Calculated properties

r2SCAN+rVV10 run on La₄Ir₂Te in R-3m, no. 166 finished: calculated band gap of the monolayer = 0.00 eV
HSE06 run on foordite (SnNb₂O₆), antisite Nb on the Sn sublattice (remark: further charges may be stable) finished: (+3/+2) charge transition level above the VBM = 1.09 eV, (+3/+2) charge transition level below the CBM = 1.41 eV, (+2/+1) charge transition level above the VBM = 1.72 eV, (+2/+1) charge transition level below the CBM = 0.78 eV
r2SCAN run on Sc₃GaN in Pm-3m, no. 221, isolated Ba impurity (remark: it replaces Sc) finished: enthalpy of dissolution per solute atom at saturation = 3.21 eV, volume change ΔV = 21.2 Å³ per solute atom
HSE06 run on BaSr₂ZnO₄(130) surface in Cmcm, no. 63, outermost layer half a plane of Zn, subsurface Ba, from the bulk band edges finished: IP = 4.46 eV
HSE06 run on CsBa2Ta3O10 in P4/mmm, O vacancy, site 2h at 0.5 0.5 0.1 (remark: further charges may be stable) finished: (+2/+1) charge transition level above the VBM = 3.34 eV, (+2/+1) charge transition level below the CBM = 0.04 eV, (+1/0) charge transition level above the VBM = 3.38 eV, (+1/0) charge transition level below the CBM = 0.00 eV
r2SCAN run on AgHg₂BS₄(010) surface in Pmn2₁, no. 31, outermost layer S, subsurface Ag, from the bulk band edges finished: conduction band minimum below the vacuum level = 5.28 eV
r2SCAN run on HfZrAs₂Te₂(010) surface in Imm2, no. 44, outermost layer As, subsurface HfZrTe₂ finished: displacement of surface arsenic atoms away from the middle of the slab = -0.11 Å
r2SCAN run on Mg₂ScCr₃S₈(01-12) surface in R-3m, no. 166, outermost layer half a plane of Mg, subsurface 2 S, from the bulk band edges finished: IP = 5.85 eV
HSE06 run on TcSO₆F in P2₁/c, no. 14 finished: calculated band gap of the monolayer = 4.62 eV
r2SCAN with HSE06 band edges run on WN2 in Fd-3m, V on W's site finished: number of unpaired electrons (q = 0) = 1, number of unpaired electrons (q = -1) = 0.00
r2SCAN+U run on LaTi₀.₂₅Pd₀.₇₅O₃ in Pnma, no. 62, random mixed crystal finished: alloy formation energy relative to the end members = -56.4 meV/atom, enthalpic interaction parameter = -1.503 eV per shared site, spin magnetisation per atom = 0.00 Bohr magnetons per atom, mass density = 7.08 g cm⁻³, unit-cell volume increase over the Vegard value = 1.2 %
r2SCAN+rVV10 with HSE06 band edges run on TlCuThSe₃ in Cmcm, no. 63, interstitial H finished: (+1/0) charge transition level above the VBM = 0.87 eV, (+1/0) charge transition level below the CBM = 1.38 eV, (0/−1) charge transition level above the VBM = 0.94 eV, (0/−1) charge transition level below the CBM = 1.31 eV
r2SCAN with HSE06 band edges run on Cu₆Zn₃Sn₃Se₄S₈ in Cm, no. 8, Sb atom occupying a Sn lattice site, at (0.0, 0, 0.51), Wyckoff 2a finished: number of unpaired electrons (q = +1) = 0.00, number of unpaired electrons (q = 0) = 1
r2SCAN with HSE06 band edges run on Sr2ZnS3 in Pnma, Zn vacancy finished: zero-phonon line (ZPL) for electron capture at q = -1 = 2.20 eV, lattice reorganization energy λ (e⁻ capture, initial q = -1) = 0.62 eV, average vibrational quantum for electron capture by a centre of charge -1 = 23 meV, S (Huang–Rhys, lower bound) for e⁻ capture at q = -1 = 27.0, classical activation energy for non-radiative electron capture by a centre of charge -1 = 1.02 eV, luminescence band maximum for radiative capture of an electron by the defect with charge -1 = 1.58 eV
r2SCAN with HSE06 band edges run on monoclinic MgWO₄, C atom occupying an O lattice site, Wyckoff position 4g (0.28, 0.39, 0.06) (remark: further charges may be stable) finished: photoluminescence linewidth at 300 K for recombination of a valence-band hole with the defect in charge state +3 = 0.70 eV
r2SCAN+rVV10 with HSE06 band edges run on CsTmS₂ in R-3m, no. 166, Cl atom occupying a S lattice site (remark: 4f levels left out) finished: (+1/0) charge transition level above the VBM = 2.95 eV, (+1/0) charge transition level below the CBM = 0.05 eV
r2SCAN run on Ti2B3 in Cmcm, (001) surface, ending in Ti2B3 over Ti2B3 finished: displacement of surface titanium atoms away from the middle of the slab = 0.05 Å, displacement of surface boron atoms away from the middle of the slab = -0.05 Å
HSE06 run on CaYCuTe₃(10-1) surface in P2₁/m, no. 11, outermost layer Ca, subsurface Te, from the bulk band edges finished: IP = 4.19 eV
r2SCAN+rVV10 run on Sr₂IrAl in R3m, no. 160 finished: single-layer strain on separation from the parent crystal = 1.4 %, center-to-center distance between adjacent layers in the bulk = 8.29 Å, distance of closest approach between atoms of different layers = 4.68 Å
r2SCAN with HSE06 band edges run on orthorhombic BaZn₂As₂, antisite Zn on the Ba sublattice, defect formation energy minimized over growth conditions finished: formation energy with the Fermi level at midgap = 0.98 eV
r2SCAN run on Mo2RuB2 in Pnnm, (110) surface, ending in Ru over Mo finished: displacement of surface ruthenium atoms away from the middle of the slab = -0.14 Å
r2SCAN run on anti-CdI2-type Ta₂C, single C ↔ Ta site swap, charge: 0 (remark: ends as another defect, in which an exchanged atom lies far from the site that it was given) finished: ΔE for site exchange of a nearby atom pair = 14.00 eV
r2SCAN with HSE06 band edges run on half-Heusler YNiSb, Te atom occupying a Sb lattice site, defect formation energy minimized over growth conditions finished: formation energy with the Fermi level at midgap = 0.43 eV
HSE06 run on Te₂SO₇(100) surface in Pmn2₁, no. 31, outermost layer O, subsurface Te, from the bulk band edges finished: IP = 7.72 eV
r2SCAN run on CrFe₂Rh(001) surface in I4/mmm, no. 139, outermost layer 2 Fe, subsurface CrRh and, on the other side, outermost layer CrRh, subsurface 2 Fe finished: mean surface excess energy per unit area = 2.33 J m⁻², mean direction-averaged surface stress (tensile positive) = 2.0 N/m
HSE06 run on Mg₂CdTe₃(010) surface in Cc, no. 9, outermost layer MgCdTe₂, subsurface Mg₂Te₂, from the bulk band edges finished: conduction band minimum below the vacuum level = 3.52 eV
HSE06 run on SnO2, neutral O vacancy, rutile, charge 0 (remark: this method missed its lab check) finished: defect formation energy (reference: ½ O₂, isolated molecule) = 4.37 eV
r2SCAN with HSE06 band edges run on Cu₂CdGeSe₂S₂ in C2, no. 5, In atom occupying a Cd lattice site, defect formation energy minimized over growth conditions finished: E_f(q = +1, EF = E_VBM) = -0.25 eV, E_f(q = 0, EF = E_VBM) = 0.94 eV, E_f(q = -1, EF = E_VBM) = 2.89 eV
HSE06 run on 2H-MoS₂ in P6₃/mmc, no. 194, O atom occupying a S lattice site paired with a P atom occupying a S lattice site (remark: shallow levels aren't counted) finished: highest stable q = 0 e, most negative thermodynamically stable charge state = -1 e
HSE06 run on RbNaTiO₃(010) surface in C2/c, no. 15, outermost layer Rb, subsurface O, from the bulk band edges finished: IP = 4.29 eV
r2SCAN run on beta-Mg₂V₂O₇ finished: distance between the nearest vanadium and oxygen atoms = 1.63 Å, distance between the nearest magnesium and oxygen atoms = 1.99 Å
r2SCAN+rVV10 with HSE06 band edges run on AgCd₂AlTe₄ in I-42m, no. 121, Si atom occupying an Al lattice site finished: (+1/0) charge transition level above the VBM = 1.50 eV, (+1/0) charge transition level below the CBM = 0.33 eV, (0/−1) charge transition level above the VBM = 1.50 eV, (0/−1) charge transition level below the CBM = 0.32 eV